Simulation summary

r2SCAN ΔSCF predicts that the metal atom (of those within 4 Å) whose 1s level changes most at interstitial H (charge +1) in amorphous In-Ga-Zn oxide (In:Ga:Zn = 4:2:3) (remark: not checked against measurements; a learned potential made the glass; some sites include a lasting rearrangement of the glass) has a Zn 2p binding energy shift scatter (1σ, 11 sites where the selected atom is Zn) of 0.21 eV. ωB97M-V//ωB97X-D3(BJ) gives gaseous CoBr2 (name: cobalt dibromide) a Co(3d) character of the attached electron's orbital at the anion's equilibrium geometry of 95 %, a Br(4p) character of the attached electron's orbital at the anion's equilibrium geometry of 4 % and an RMS radius of the excess-electron orbital in the relaxed anion of 0.9 angstrom. DFT (r2SCAN) gives the nitrogen-on-oxygen substitutional defect in amorphous indium-gallium-zinc oxide (In:Ga:Zn molar ratio of 1:3:2) (on the oxygen site formerly bound to gallium at 1.85 Å, indium at 2.06 and 2.12 Å and zinc at 2.47 Å) (remark: a learned potential made the glass; not checked against measurements, and a related check on crystals missed; the RPA puts such levels lower in energy; one site in one model) a transition level (+/-) below E_c of 1.11 eV. r2SCAN-D4//PBE0-D3(BJ) gives the gas-phase reaction Hf(NH2)4 → Hf(NH2)3 + NH2 (remark: not checked against measurements) a bond dissociation enthalpy at 298 K of 418.1 kJ/mol. r2SCAN+rVV10 with HSE06 band edges + a hydrogenic model with r2SCAN's band mass gives Mo-site vanadium in molybdenite (molybdenum(IV) sulfide) [P6_3/mmc] (remark: less sure for a partly filled d or f shell; this method missed its lab check) an acceptor level (0/-) above E_v of 0.09 eV and an acceptor level (0/-) below E_c of 1.39 eV. HSE06 on r2SCAN+rVV10 geometries gives monoclinic (P21/c) Hf0.5Zr0.5O2 with S on 3.12% of the anion sites (zero stress, one Hf16Zr16O62S2 special quasirandom structure (SQS)) (remark: not checked against measurements) a calculated energy band gap (counting any defect levels) of 3.86 eV. DFT (r2SCAN) predicts that F on O's site next to interstitial H in monoclinic ZrO2 [P21/c] (in its lowest form at each charge) (remark: not checked against measurements) has a lowest eigenvalue of the elastic dipole tensor in charge state 0 (positive for lattice expansion) of -2.1 eV, a middle principal value of the elastic dipole tensor P_ij at q = 0 (positive = expands the crystal) of 1.5 eV and a largest eigenvalue of the defect force-dipole tensor at charge 0 (positive when the defect expands the lattice) of 5.6 eV. DFT (r2SCAN) gives a free-standing 0.72 nm thick (100) film of NiAl [Pm-3m] (5 atomic layers, both faces Al-terminated, with 6.1 H atoms/nm² adsorbed in an ordered layer on the top face) an electronic density of states D(E_F) per atom of the conducting material of 0.311 states/(eV atom). ωB97X-D3(BJ) gives gaseous HfF4(py)⁻ (doublet, anion of: tetrafluoro(pyridine)hafnium) a q_Hirshfeld(Hf) of 0.79 e, a Hirshfeld net atomic charge on each fluorine of -0.33 e, a Hirshfeld charge on the pyridine ligand of -0.48 e, a Hf Hirshfeld spin population of 0.05, an unpaired spin population on each fluorine from Hirshfeld analysis of 0.00 and a Hirshfeld spin population on the pyridine ligand of 0.95. scalar-relativistic MP2 predicts that an isolated pair of neutral Fe and Re atoms (lowest electronic state found, head-on collision, by centre-of-mass energy) (remark: not checked against measurements; lacks spin-orbit coupling, which matters here; far from CCSD(T), as second order isn't enough) has a r_min(E = 3 eV) of 1.479 angstrom, a r_min(E = 10 eV) of 1.385 angstrom and a r_min(E = 30 eV) of 1.247 angstrom. PBEsol on r2SCAN geometries predicts that nickel interstitial in hydrogenated SiCN glass, 39 at.% hydrogen (q = +1 e, Fermi level in mid-gap, arithmetic mean over the global-minimum sites of the cells) (remark: not checked against measurements; the glass is a bond-switching model; the glass settled further in some cells) has a formation energy with μ_Ni = E(bulk Ni) of 2.38 eV and a solution energy relative to a free nickel atom of -3.08 eV. optB88-vdW//r2SCAN+rVV10 predicts that the reaction benzotriazole → C6H4N3* + H* (by N-H scission) on bare Ru(0001) (1.01 nm² cell) (remark: not checked against measurements) has a ΔE, separated reactants → adsorbed products, annealed surface of -2.97 eV.